SrMg4Ga3 (space group P4/mmm) | PBEsol | V/N 23.0 Å3/atom